Calculated properties

Within r²SCAN with HSE06 band edges, Zn on Pd's site in Sr2ZnPdO5 in Cmc21 (remark: further charges may be stable) is found to have a number of singly occupied orbitals in the 0 charge state of 0.00, a number of singly occupied orbitals in the -1 charge state of 1 and a number of singly occupied orbitals in the -2 charge state of 0.00. Within DD-RSH-CAM, Pb on Te's site in PbTeO3 in P41 is found to have a transition level ε(+/2+) measured from the VBM of 1.02 eV, a transition level ε(+/2+) measured down from the CBM of 3.57 eV, a transition level ε(0/+) measured from the VBM of 1.14 eV, a donor ionization energy (0/+) of 3.45 eV, a transition level ε(2-/0) measured from the VBM of 2.03 eV and a transition level ε(2-/0) measured down from the CBM of 2.56 eV. P on N's site in ZnCN2 in I-42d was studied in r²SCAN with HSE06 band edges (remark: further charges may be stable), where its transition level ε(0/+) measured from the VBM equals 1.02 eV and its donor ionization energy (0/+) equals 3.88 eV. Within r²SCAN, diffusion of interstitial Fe in β-Si3N4 (singly positive, unpaired electrons: 3) is found to have a migration barrier along [0 0 1] of 0.54 eV. Within r²SCAN+rVV10, a C4H8Li2O8(1-11) slab in P-1 (terminated by H (out of C2H3), with HO, HO, O, C2H2 (out of C2H3) and H beneath) is found to have a surface energy per unit area of 0.3 J/m2. The dilute Nb_Ti defect in epsilon-Ti2N was studied in r²SCAN (remark: with a chemical potential of -0.37 eV for the replaced atom), where its enthalpy of solution from the pure element equals 0.32 eV. Within r²SCAN with HSE06 band edges, the Cl_O defect in BiBO3 in P21/c (Wyckoff 4e, fractional coordinates (0.17, 0.62, 0.47), defect formation energy minimized over allowed chemical potentials) (remark: further charges may be stable) is found to have a formation energy in the +1 charge state with the Fermi level at the valence band maximum of 0.72 eV. Within r²SCAN with HSE06 band edges, the Dy_Ba defect in double perovskite DyBa2SbO6 (growth conditions most conducive to defect formation) (remark: further charges may be stable) is found to have a formation energy in the +1 charge state with the Fermi level at the valence band maximum of -0.98 eV, a formation energy in the -1 charge state with the Fermi level at the valence band maximum of 7.49 eV, a formation energy in the -2 charge state with the Fermi level at the valence band maximum of 12.62 eV and a formation energy in the -3 charge state with the Fermi level at the valence band maximum of 16.64 eV. Within HSE, the (100) surface of CuAs2 in P21/c (ending in Cu over As, from the bulk band edges) is found to have a valence band maximum below the vacuum level of 4.5 eV. Within r²SCAN with HSE06 band edges, the C_O defect in Ag2SiO3 in P212121 (position 4a, x/a = 0.2, y/b = 0.65, z/c = 0.71) is found to have a number of singly occupied orbitals in the +2 charge state of 0.00, a number of singly occupied orbitals in the +1 charge state of 1, a number of singly occupied orbitals in the 0 charge state of 2 and a number of singly occupied orbitals in the -1 charge state of 1. Within r²SCAN, a neutral O vacancy in CdGeO3 ilmenite in R-3 (O-rich) is found to have an unrelaxed E_form of 4.74 eV and a change in total magnetization of 0.0 μB. Zn migration by the interstitial mechanism in Zn2TiO4 in P4322 (charge: 2, path: the easiest that leads in all three directions) was studied in r²SCAN on a learned potential's paths, where its energy barrier for 3D migration equals 0.29 eV. Within HSE, a C_Si-Ge_Si pair in 4H-SiC in P63mc is found to have a magnetic moment (q = 0) of 0 μB. Within r²SCAN+U, a V4O3F9(010) slab in P1 (terminated by 3 F (out of OF5), with 2 V beneath and, on the other side, terminated by OF2 (out of OF5), with V beneath) is found to have a mean surface energy γ of 0.82 J/m2 and a mean direction-averaged surface stress (tensile positive) of -0.2 N/m. Within r²SCAN with HSE06 band edges, the O_P defect in Cd2GeP4 in Pnma (direct coordinates 0.1 0.25 0.96, Wyckoff symbol 4c) is found to have a transition level ε(0/+) measured from the VBM of 0.69 eV, a donor ionization energy (0/+) of 0.57 eV, an acceptor ionization energy (-/0) of 0.80 eV and a transition level ε(-/0) measured down from the CBM of 0.47 eV. Within HSE, interstitial H in orthorhombic SrSnO3 in Pnma is found to have a transition level ε(0/+) measured from the VBM of 3.51 eV and a donor ionization energy (0/+) of 0.02 eV. a MnCa4F10(01-15) slab in R-3m (terminated by 5 F, with Ca4Mn beneath, from the bulk band edges) was studied in HSE, where its valence band maximum below the vacuum level equals 7.3 eV. Within PBE0, Cl on O's site next to Si on Al's site in α-Al2O3 in R-3c (remark: Cl_O–Si_Al(-2) has rearranged away from the named sites; the host may rearrange around Cl_O–Si_Al(-2)) is found to have a transition level ε(2-/-) measured from the VBM of 7.94 eV. a chalcopyrite ZnSiP2(001) slab (terminated by a half layer of P, with ZnSi beneath) was studied in r²SCAN, where its displacement of surface phosphorus atoms away from the middle of the slab equals 0.06 Å. Within r²SCAN, the (100) surface of Hf2N in Pnnm (ending in half a plane of N over Hf) is found to have a surface energy per unit area of 2.5 J/m2. A configurationally random alloy of Co0.75Ni0.25Ta2O6 in P42/mnm was studied in r²SCAN+U, where its energy of mixing equals 0.1 meV atom⁻¹, its regular-solution interaction parameter equals 0.005 eV per shared site, its crystal density equals 8.33 g/cm³ and its relative volume of mixing ΔV_mix/V_Vegard equals 0.0 %. A v_N-H_i pair in c-BN was studied in HSE (remark: the atom fills the vacancy; v_N–H_i can rearrange into a lower defect), where its transition level ε(+/2+) measured from the VBM equals 3.14 eV and its transition level ε(+/2+) measured down from the CBM equals 2.66 eV. The Zr_La defect in CuLa3GeSe7 in P63 was studied in r²SCAN+rVV10 with HSE06 band edges, where its number of singly occupied orbitals in the +1 charge state equals 0.00, its number of singly occupied orbitals in the 0 charge state equals 1, its number of singly occupied orbitals in the -1 charge state equals 0.00 and its number of singly occupied orbitals in the -3 charge state equals 0.00. Within r²SCAN, the neutral v_Zn defect in Zn2Ir2La in P4/mmm (at the Zn-rich extreme) is found to have a ΔEf of 2.0 eV. The neutral v_Sb defect in AlGaSb2 in R3m (lattice site 3a (0 0 0.63), μ_Sb at the Sb-rich limit) was studied in r²SCAN+rVV10, where its ΔEf equals 3.6 eV. Within r²SCAN with HSE06 band edges, Pt2RbS3 in R-3m is found to have a p-type pinning energy E_pin(p) − E_VBM of -0.09 eV and an EC − EF at the n-type dopability limit of 0.04 eV. Within r²SCAN, the (10-14) surface of BeB12C2 in R-3m (ending in 3 B over 3 B and C, from the bulk band edges) is found to have a valence band maximum below the vacuum level of 5.6 eV. Within r²SCAN with HSE06 band edges, the Ba_i defect in Ba4Sb6O19 in I23 (remark: further charges may be stable) is found to have a number of singly occupied orbitals in the +2 charge state of 0.00 and a number of singly occupied orbitals in the +1 charge state of 1. Within DD-RSH-CAM, the H_i defect in ZnCdS2 in P-4m2 is found to have a transition level ε(-/+) measured from the VBM of 2.55 eV and a transition level ε(-/+) measured down from the CBM of 0.60 eV. Within r²SCAN, a self-trapped hole in perovskite CaZrS3 in Pnma (remark: no self-trapped carrier was found) is found to have an energy gain upon self-trapping of 0.00 eV. Within r²SCAN+rVV10, a Ba2GeTe2S2(10-1) slab in P21/m (Ba-terminated, with Te and 2 S beneath) is found to have a surface energy per unit area of 0.3 J/m2. The (010) surface of α-PdBi2 in C2/m (ending in half a plane of PdBi2 over PdBi2) was studied in r²SCAN, where its work function φ equals 4.2 eV.